Simulation summary

wurtzite GaN (space group P63mc), As on N's site next to Be on Ga's site, charge -1, atom: As with 1 Be at 2.12 Å and 3 Ga at 2.26 Å, part of the defect
functional: HSE06 ΔSCF on r2SCAN geometries
remark: such values missed their lab check
ΔEB(As 3d) relative to As_Ga (q = +2): -5.98 eV

gallium(III) arsenide (GaAs), Mo_Ga, charge -1, atom: As with 1 Mo at 2.44 Å and 3 Ga at 2.45 Å, 2.4 Å from the defect
functional: HSE06 ΔSCF on r2SCAN geometries
remark: such values missed their lab check; one k-point can split like atoms by about 0.3 eV
ΔEB(As 3d) relative to the perfect crystal: -0.63 eV

CuAu-I ordered InGaAs2, Vac_As–Sn_In, In and Ga in alternate (001) planes (the real alloy is mostly random), charge 0, atom: As with 2 Ga at 2.49 to 2.50 Å, 1 In at 2.65 Å and 1 Sn at 2.73 Å, 2.7 Å from the defect
functional: HSE06 ΔSCF on r2SCAN geometries
remark: such values missed their lab check; one k-point can split like atoms by about 0.3 eV
ΔEB(As 3d) relative to the perfect crystal: 0.06 eV